First-principles data

AgAu₈Zn₆ (#148) | r2SCAN | number of 4d electrons per silver atom in filled states 9.9 | Ag 4d-band center vs. EF (occupied states) -4.98 eV | number of 5d electrons per gold atom in filled states 9.8 | Au 5d-band center vs. EF (occupied states) -4.65 eV | number of 3d electrons per zinc atom in filled states 10 | Zn 3d-band center vs. EF (occupied states) -7.69 eV
SrPd₃B (#221) | r2SCAN | number of 4d electrons per palladium atom in filled states 9.4 | Pd 4d-band center vs. EF (occupied states) -3.43 eV | number of 2p electrons per boron atom in filled states 2.6 | B 2p-band center vs. EF (occupied states) -4.09 eV